First-principles data

At the LDA level, La6Co6Ni6As11P [C222] shows a density of states within about 0.4 eV of the Fermi level of 0.622 states/eV per atom. At the PBEsol level, Hf3SnO8 [P2] shows an energy of mixing from SnO2 and HfO2 in the Pbcn structure of 9.818 meV/atom. At the r2SCAN level, Zr<sub>4</sub>Ni<sub>7</sub>PdSb<sub>4</sub> [Pm, #6] (middle impurity pair) shows a shortest distance between the two Pd atoms of 4.220 Å. According to r2SCAN, scheelite-type KTcO<sub>4</sub> (001) (6.3 Å thick film) has a mean distance to the nearest neighbour of 1.887 Å, a distance between the film's outermost nuclei of 5.005 Å and a shortest distance between two atoms of 1.703 Å. According to HISS, ordered In<sub>0.5</sub>Al<sub>0.5</sub>S (010) [Ima2, #46] (4.5 Å thick film) has a calculated band gap of 2.87 eV. At the PBEsol+DMFT level, SrCuMnSe<sub>3</sub> [P2<sub>1</sub>/m, #11] shows a largest lasting moment of a d shell in the paramagnet of 3.908 μB and a largest instantaneous moment of a d shell of 4.031 μB. According to r2SCAN, Sr<sub>2</sub>GeAsSb (100) [P-1, #2] (13.5 Å thick film) has a mean distance to the nearest neighbour of 2.722 Å, a distance between the film's outermost nuclei of 11.62 Å and a shortest distance between two atoms of 2.341 Å. At the PBEsol level, a neutral Pd-on-Ni antisite (Pd<sub>Ni</sub>) in PdNi<sub>3</sub>GeSi<sub>3</sub> [R3, #146] (supercell of 32 atoms) (remark: doubtful: the average over energy may be far from the value at the Fermi level itself, and can even change the other way) shows a density of states within about 0.4 eV of the Fermi level of 0.395 states/eV per atom. At the r2SCAN level, Ta substituting for Hf in HfZrTi2N4 [R-3m] (1 in 4) shows a substitution energy of 1.62 eV. At the r2SCAN level, a neutral Pt vacancy in Fe5Co7Pt2 [C2/m] (28-atom cell) shows a largest shift of a host atom of 0.305 Å. At the r²SCAN+rVV10 level, Hf<sub>3</sub>Cr<sub>2</sub>N<sub>5</sub> [I4/mmm, #139] shows a calculated band gap of 0.00 eV. At the HSE06 level, Gd substituting for La in Na2LaO6I [R-3] (1 in 7) shows a calculated widest gap near the Fermi level of 4.406 eV, a calculated gap between filled and empty levels of 4.406 eV, a net spin moment of the cell of 7 μB and a largest spin moment on one atom of 6.838 μB. At the r²SCAN+rVV10 level, IrBr<sub>3</sub> [C2/m, #12] shows a mean distance from Br to its 2 nearest neighbours of 2.491 Å. At the r2SCAN level, ordered Ta<sub>0.5</sub>Nb<sub>0.5</sub>P [Pc, #7] shows a formation energy of -1.06 eV/atom. At the PBEsol level, the (010) surface of CaCu2GaGe [Imm2] (12.2 Å film) shows a calculated band gap of 0.00 eV. At the r2SCAN level, a neutral Pt-site vacancy (V<sub>Pt</sub>) (12-fold site) in Pt<sub>4</sub>Si [P4/nmm, #129] (supercell of 40 atoms) shows a density of states within about 0.4 eV of the Fermi level of 0.613 states/eV per atom. According to r2SCAN, Ba<sub>2</sub>WAlO<sub>6</sub> [Fm-3m, #225] has a lattice constant a of 7.928 Å. According to r2SCAN, a neutral native O interstitial (O<sub>i</sub>) in SrPb<sub>3</sub>Ti<sub>4</sub>O<sub>12</sub> [Amm2, #38] (supercell of 40 atoms) has a largest shift of a host atom of 0.632 Å. At the r²SCAN+rVV10 level, a sheet of PbCdBr2I2 [C2/m] (3 layers) shows an ionization potential of 6.70 eV. According to PBEsol, Hf<sub>3</sub>TaNi<sub>2</sub> [Fmm2, #42] has a formation energy of -0.31 eV/atom. At the TM level, Hg substituting for Al (5-fold site) in CaPt4Al6 [P-6m2] (1 in 18) shows a density of states within about 0.4 eV of the Fermi level of 0.355 states/eV per atom. At the r2SCAN level, O at the C position (O<sub>C</sub>) (next to 1 Al) in Y<sub>3</sub>AlC<sub>3</sub> [Pmma, #51] (substitution level 1/12) shows a lattice constant a of 7.071 Å, a lattice constant b of 3.554 Å, a lattice constant c of 9.867 Å, a mean distance from the doped site to its nearest neighbour of 1.958 Å and a change in volume per atom of -1.529 %. At the r2SCAN level, As at the Te position (As<sub>Te</sub>) in Cd<sub>4</sub>MnSe<sub>4</sub>Te [I-4, #82] (substitution level 1/4) shows a lattice constant a of 9.711 Å, a lattice constant c of 6.120 Å, a mean distance from the doped site to its 4 nearest neighbours of 2.584 Å and a change in volume per atom of -1.249 %. According to mBEEF, AgGa<sub>2</sub>Al<sub>3</sub> [C2/m, #12] has a calculated band gap of 0.00 eV.